## strontium hafnium titanium oxide Sr<sub>3</sub>HfTi<sub>2</sub>O<sub>9</sub> in #164, +3% biaxial strain in the (0001) plane, other dimensions held
HSE06 results
calculated bandgap: 3.50 eV

## cobalt nickel silicide Co<sub>3</sub>NiSi<sub>8</sub> in #12
PBE results
a-axis length: 12.61 Å
lattice constant b: 3.795 Å
c lattice constant: 6.569 Å
mass density: 4.939 g/cc
mean distance to the closest neighbouring atom: 2.313 Å
β (conventional cell): 100.1 degrees

## Lu<sub>3</sub>CuS<sub>3</sub>Te<sub>2</sub> in #189, +1.5% biaxial strain in the (10-10) plane
PBE results
average electron effective mass: 0.54 m₀

## palladium nickel telluride Pd<sub>5</sub>NiTe<sub>6</sub> in #164, on the lattice of Cr5NiTe6
PBE results
mean distance to the closest neighbouring atom: 2.792 Å
mean distance d<sub>avg</sub> of the 8 nearest atoms from the Pd site: 2.894 Å

## intermetallic PdCo<sub>3</sub> in #47
PET-OMat-S (machine-learned potential) results
remark: without LO-TO splitting
top zone-centre optical mode: 243 cm⁻¹

## intermetallic IrNiCu<sub>2</sub>Al<sub>4</sub> in #47
PET-OMat-S (machine-learned potential) results
minimum optical phonon frequency ω<sub>min</sub> at the Γ point (imaginary modes negative): 76.66 cm⁻¹

## intermetallic NiFe in #221
r2SCAN results
density of states N(E) averaged over approximately E<sub>F</sub> ± 0.2 eV: 1.263 states/eV per atom
average v<sub>F</sub>: 2.975 10⁵ m/s
DOS spin polarization near E<sub>F</sub>: -77.14 %
maximum site-projected spin moment: 3.047 μB
lab value: Fe0.5Ni0.5 (alloy, Fm-3m): ordered moment 2.6 μB (for Fe, neutron diffraction and magnetometry)

## yttrium scandium aluminum nitride Y<sub>2</sub>ScAlN<sub>4</sub> in #160
r2SCAN results
calculated minimum direct band gap: 1.584 eV

## magnesium copper selenide MgCu<sub>2</sub>Se<sub>2</sub> in #115, +1% uniaxial strain along [100], other dimensions held
HSEsol results
remark: doubtful: the step to a band edge, which was taken from another method's bands, may not hold here
calculated bandgap: 0.44 eV

## Al<sub>2</sub>NP in #123
PBEsol results
mass density: 3.305 g/cc
mean distance to the closest neighbouring atom: 2.303 Å
a-axis length: 3.285 Å
c lattice constant: 4.605 Å
mean distance d<sub>avg</sub> of the 6 nearest atoms from the Al site: 2.316 Å

## intermetallic SrCu<sub>2</sub>Ga in #166, -0.5% uniaxial strain along [0001]
r2SCAN results
strain averaged over the two transverse directions: 0.034 %

## scandium orthotantalate in #7, at 6 GPa
PBEsol results
longest Sc–neighbour distance in the first coordination sphere: 2.205 Å
ΔV/V: -3.401 %

## MgIn<sub>2</sub>N<sub>2</sub>F<sub>2</sub> in #216
PBE+D3(BJ) results
remark: doubtful: it includes the strain energy of another functional's geometry
E<sub>f</sub>: -0.96 eV per atom

## YFeVO4 in P21/m
PBE+U results
maximum site-projected spin moment: 3.730 μB

## ZrTiNb2N4 in C2/m
PBEsol results
density of states N(E) averaged over approximately E<sub>F</sub> ± 0.2 eV: 0.343 states/eV per atom

## MgGe<sub>2</sub>O<sub>4</sub> in #74
LDA results
mass density: 4.937 g/cc
mean distance to the closest neighbouring atom: 1.915 Å
a-axis length: 5.622 Å
lattice constant b: 6.859 Å
c lattice constant: 8.148 Å
d<sub>avg</sub> (Ge site to first-shell neighbours): 1.996 Å